Compound, Space group, System, Method, Remark, Result, experiment
BaSrCa2O4, P4/mmm, -, GGA-PBEsol, -, mean high-frequency relative permittivity 4.013; orientationally averaged refractive index in the long-wavelength limit 2.003; birefringence (ne − no) 0.001, -
Ca2ScTaO6, Fm-3m, -, r²SCAN, -, mean high-frequency relative permittivity 4.303; orientationally averaged refractive index in the long-wavelength limit 2.074; birefringence (ne − no) 0.000, -
Cu4TiTe2S2, Fmm2, -, GGA-PBEsol, doubtful, mean high-frequency relative permittivity 12.26; orientationally averaged refractive index in the long-wavelength limit 3.502, -
ammonium chloride, "P-43m, no. 215", -, GGA-PBEsol, -, mean high-frequency relative permittivity 2.954; orientationally averaged refractive index in the long-wavelength limit 1.719; birefringence (ne − no) 0.000, "NH4Cl (cubic, Pm-3m): refractive index 1.6426 (single crystal, at 589.3 nm, 298 K); NH4Cl (solid, Pm-3m): electronic permittivity 2.7"
LaBiO2Se, "P2_1/m, no. 11", -, r2SCAN+D3(BJ), -, mean high-frequency relative permittivity 6.500; orientationally averaged refractive index in the long-wavelength limit 2.550, -
Cs3RbCu2P2, Pm, -, r2SCAN+D4, doubtful, mean high-frequency relative permittivity 6.092; orientationally averaged refractive index in the long-wavelength limit 2.468, -
KScTe2, R-3m, -, GGA-PBEsol, doubtful, mean high-frequency relative permittivity 8.548; orientationally averaged refractive index in the long-wavelength limit 2.924, -
CdHgZn2S4, "I-42m, no. 121", on the lattice of MgHgZn2S4, GGA-PBEsol, doubtful, mean high-frequency relative permittivity 7.096; orientationally averaged refractive index in the long-wavelength limit 2.664, -
BaLaScHfO6, "R3, no. 146", -, r2SCAN+D3(BJ), -, mean high-frequency relative permittivity 4.134; orientationally averaged refractive index in the long-wavelength limit 2.033; birefringence (ne − no) -0.037, -
KTlCl4, "I4_1/a, no. 88", -, GGA-PBEsol, -, mean high-frequency relative permittivity 3.118; orientationally averaged refractive index in the long-wavelength limit 1.766, -
Zn2SiTe4, "I-42m, no. 121", -, BLYP+U, -, mean high-frequency relative permittivity 8.636; orientationally averaged refractive index in the long-wavelength limit 2.939, -
Cs2TeSOF4, "Cm, no. 8", -, r2SCAN+D4, -, mean high-frequency relative permittivity 2.572; orientationally averaged refractive index in the long-wavelength limit 1.604, -